Simulation summary

With GLLB-SC, we obtain for chalcopyrite LiInTe2 (I-42d) a harmonic average of the effective mass of holes over crystal directions of 0.477 mₑ.
With TASK, we obtain for Sr2GaSe4 (P21/c) a harmonic average of the effective mass of holes over crystal directions of 1.781 mₑ.